Sc5Ge2Te2 (space group Cmce) by r²SCAN (remark: metallic, and in good metals electrons carry most of the heat) → Pugh ratio (K/G) 1.59, longitudinal speed of sound 4.99 km s⁻¹, transverse sound velocity 2.92 km s⁻¹, mean sound speed 3.24 km s⁻¹, characteristic Debye temperature Θ 344 K, minimum lattice contribution to the thermal conductivity 0.77 W/(m K)
Cu2MgRh4S8 (space group No. 166) by r²SCAN → Pugh ratio (K/G) 2.22, longitudinal speed of sound 5.79 km s⁻¹, transverse sound velocity 3.07 km s⁻¹, mean sound speed 3.43 km s⁻¹, characteristic Debye temperature Θ 401 K, minimum lattice contribution to the thermal conductivity 1.0 W/(m K)
Bi2MgInO6 (space group No. 146) by r²SCAN → Pugh ratio (K/G) 2.28, longitudinal speed of sound 4.81 km s⁻¹, transverse sound velocity 2.53 km s⁻¹, mean sound speed 2.83 km s⁻¹, characteristic Debye temperature Θ 354 K, minimum lattice contribution to the thermal conductivity 0.97 W/(m K)
Ti3RhAl2N (space group No. 227) by r²SCAN (remark: metallic, and in good metals electrons carry most of the heat) → Pugh ratio (K/G) 1.63, longitudinal speed of sound 7.80 km s⁻¹, transverse sound velocity 4.53 km s⁻¹, mean sound speed 5.03 km s⁻¹, characteristic Debye temperature Θ 629 K, minimum lattice contribution to the thermal conductivity 1.7 W/(m K)
CaRuSi2 (space group No. 11) by r²SCAN (remark: metallic, and in good metals electrons carry most of the heat) → Pugh ratio (K/G) 2.02, longitudinal speed of sound 6.52 km s⁻¹, transverse sound velocity 3.56 km s⁻¹, mean sound speed 3.97 km s⁻¹, characteristic Debye temperature Θ 451 K, minimum lattice contribution to the thermal conductivity 1.1 W/(m K)
TiTaIn2 (space group P4/mmm) by r²SCAN (remark: metallic, and in good metals electrons carry most of the heat) → Pugh ratio (K/G) 1.92, longitudinal speed of sound 4.48 km s⁻¹, transverse sound velocity 2.48 km s⁻¹, mean sound speed 2.76 km s⁻¹, characteristic Debye temperature Θ 307 K, minimum lattice contribution to the thermal conductivity 0.73 W/(m K)
Ba3Pd4Ag2 (space group No. 12) by r²SCAN (remark: metallic, and in good metals electrons carry most of the heat) → Pugh ratio (K/G) 3.05, longitudinal speed of sound 3.20 km s⁻¹, transverse sound velocity 1.53 km s⁻¹, mean sound speed 1.72 km s⁻¹, characteristic Debye temperature Θ 173 K, minimum lattice contribution to the thermal conductivity 0.40 W/(m K)
Ca4N2HBr (space group No. 166) by r²SCAN → Pugh ratio (K/G) 1.42, longitudinal speed of sound 6.01 km s⁻¹, transverse sound velocity 3.62 km s⁻¹, mean sound speed 4.00 km s⁻¹, characteristic Debye temperature Θ 454 K, minimum lattice contribution to the thermal conductivity 1.1 W/(m K)
Ca2YZn3 (space group No. 65) by r²SCAN (remark: metallic, and in good metals electrons carry most of the heat) → Pugh ratio (K/G) 1.48, longitudinal speed of sound 4.46 km s⁻¹, transverse sound velocity 2.66 km s⁻¹, mean sound speed 2.94 km s⁻¹, characteristic Debye temperature Θ 305 K, minimum lattice contribution to the thermal conductivity 0.66 W/(m K)
La3Mg2Ge4 (space group No. 12) by r²SCAN (remark: metallic, and in good metals electrons carry most of the heat) → Pugh ratio (K/G) 1.57, longitudinal speed of sound 4.54 km s⁻¹, transverse sound velocity 2.67 km s⁻¹, mean sound speed 2.96 km s⁻¹, characteristic Debye temperature Θ 303 K, minimum lattice contribution to the thermal conductivity 0.65 W/(m K)
Ba2RuIrGe2 (space group No. 115) by r²SCAN+rVV10 (remark: metallic, and in good metals electrons carry most of the heat) → Pugh ratio (K/G) 1.43, longitudinal speed of sound 2.92 km s⁻¹, transverse sound velocity 1.76 km s⁻¹, mean sound speed 1.94 km s⁻¹, characteristic Debye temperature Θ 196 K, minimum lattice contribution to the thermal conductivity 0.41 W/(m K)
NiFeTe (space group No. 164) by r²SCAN+rVV10 (remark: metallic, and in good metals electrons carry most of the heat) → Pugh ratio (K/G) 2.01, longitudinal speed of sound 3.48 km s⁻¹, transverse sound velocity 1.90 km s⁻¹, mean sound speed 2.12 km s⁻¹, characteristic Debye temperature Θ 242 K, minimum lattice contribution to the thermal conductivity 0.59 W/(m K)